1. Tl$_{2}$Zr(BO$_{3}$)$_{2}$ (#166): optB86b-vdW mass per unit volume 6.57 g/cc, formation energy with respect to competing phases -1 meV atom⁻¹
2. tetragonal ErNi4As2 (P4_2/mnm): r2SCAN mass per unit volume 9.57 g/cc, formation energy with respect to competing phases -1 meV atom⁻¹, D(E$_{F}$) 0.68 per eV per atom
3. LaMgGeSi (I41/amd): r2SCAN mass per unit volume 4.96 g/cc, formation energy with respect to competing phases -23 meV atom⁻¹, cohesive energy 4.24 eV/atom, D(E$_{F}$) 0.21 per eV per atom
4. Sc$_{4}$HfN$_{4}$ (#87): r2SCAN mass per unit volume 5.97 g/cc, formation energy with respect to competing phases 58 meV atom⁻¹, cohesive energy 6.52 eV/atom, D(E$_{F}$) 0.26 per eV per atom
5. Mg$_{2}$HgCdS$_{4}$ (#121): r2SCAN mass per unit volume 4.22 g/cc, formation energy with respect to competing phases 27 meV atom⁻¹, cohesive energy 3.17 eV/atom
6. Zr8C5 (R-3m), no spin: r2SCAN mass per unit volume 6.27 g/cc, cohesive energy 7.26 eV/atom, D(E$_{F}$) 0.299 per eV per atom
7. InAl$_{2}$P$_{3}$ (#9): r2SCAN+rVV10 mass per unit volume 3.30 g/cc, formation energy with respect to competing phases 3 meV atom⁻¹, cohesive energy 4.06 eV/atom
8. K2TlGdI6 (R3): r2SCAN+rVV10 mass per unit volume 4.36 g/cc, formation energy with respect to competing phases 44 meV atom⁻¹, cohesive energy 3.15 eV/atom
9. ZnAl$_{4}$ (#166): r2SCAN mass per unit volume 3.67 g/cc, formation energy with respect to competing phases 17 meV atom⁻¹, cohesive energy 3.15 eV/atom, D(E$_{F}$) 0.34 per eV per atom
10. K$_{2}$Au$_{7}$Cd$_{12}$ (#174): r2SCAN mass per unit volume 9.76 g/cc, formation energy with respect to competing phases 9 meV atom⁻¹, cohesive energy 2.07 eV/atom, D(E$_{F}$) 0.40 per eV per atom
11. Ti$_{5}$O$_{2}$ (#15): r2SCAN mass per unit volume 4.98 g/cc, formation energy with respect to competing phases 15 meV atom⁻¹, cohesive energy 5.86 eV/atom, D(E$_{F}$) 0.39 per eV per atom
12. Hf2CoIn (C2/m): r2SCAN mass per unit volume 11.44 g/cc, formation energy with respect to competing phases 52 meV atom⁻¹, cohesive energy 5.25 eV/atom, D(E$_{F}$) 0.76 per eV per atom
13. SrGa$_{2}$S$_{4}$ (#66): r2SCAN+rVV10 mass per unit volume 3.61 g/cc, formation energy with respect to competing phases 14 meV atom⁻¹, cohesive energy 4.27 eV/atom
14. NiPdTeO$_{6}$ (#102): r2SCAN+U mass per unit volume 6.69 g/cc, formation energy with respect to competing phases -15 meV atom⁻¹
15. Zn$_{2}$PI (#122): r2SCAN mass per unit volume 4.67 g/cc, formation energy with respect to competing phases -12 meV atom⁻¹, cohesive energy 2.35 eV/atom
16. hexagonal NbSi$_{2}$: r2SCAN mass per unit volume 5.67 g/cc, cohesive energy 5.79 eV/atom, D(E$_{F}$) 0.34 per eV per atom; vs experiment: density = 5.66 g/cm³ (C40)